Calculated properties

crystal & space group & theory & energy of formation [eV per atom] \\
\hline
Ti4GaC3 & P63/mmc & DFT-r2SCAN & -0.94 \\
PaOs3B & Pm-3m & DFT-r2SCAN & -0.41 \\
Cs3KPdPtC4 & Cm & DFT-r2SCAN & -0.10 \\
Sn3Se2S & Pnma & r2SCAN+rVV10 & -0.49 \\
Sc17CO6N10 & C2/m & DFT-r2SCAN & -2.54 \\
In2GaAlSiTe4 & P-3m1 & r2SCAN+rVV10 & -0.36 \\
Pb4Bi3Fe2Cr3O16 & Cm & r2SCAN+U & -1.59 \\
MgNb6O16 & P1 & DFT-PBEsol & -2.68 \\
Ca4Al3CrSiBO14 & P1 & r2SCAN+U & -3.18 \\
PtSi3P4 & I-42m & DFT-r2SCAN & -0.27 \\
Pt3SnO8 & P2/m & DFT-HSE06 & -0.77 \\
MgIn4P4Te & P1 & r2SCAN+rVV10 & -0.44 \\